DFT results

VFePd14 (P4/mmm) by r2SCAN => states at the Fermi level per eV per atom of its element (V 3d) 1.62, states at the Fermi level per eV per atom of its element (Fe 3d) 0.35, states at the Fermi level per eV per atom of its element (Pd 4d) 0.80
Ba2MgPd (R3m) by r2SCAN+rVV10 => states at the Fermi level per eV per atom of its element (Ba 5d) 0.55, states at the Fermi level per eV per atom of its element (Pd 4d) 0.071